DFT results

r²SCAN run on Ca2Ge2Ni2Rh (space group Pmma) finished: colour CIELAB (L*) = 78, colour CIELAB (a*) = 2, colour CIELAB (b*) = 3, colour CIELAB (C*) = 4
r²SCAN run on BaMg2Zn (space group Cmcm) finished: colour CIELAB (L*) = 83, colour CIELAB (a*) = 1, colour CIELAB (b*) = -1, colour CIELAB (C*) = 2
r²SCAN run on InNi2Sr (space group R-3m) finished: colour CIELAB (L*) = 76, colour CIELAB (a*) = 0.00, colour CIELAB (b*) = -2, colour CIELAB (C*) = 2
r²SCAN run on NiZr5 (space group Cm) finished: colour CIELAB (L*) = 81, colour CIELAB (a*) = 0.00, colour CIELAB (b*) = 2, colour CIELAB (C*) = 2